Computed values

We ran HSE06 on K2O2Pt [Cmc21] and found that its computed electronic band gap is 3.51 eV.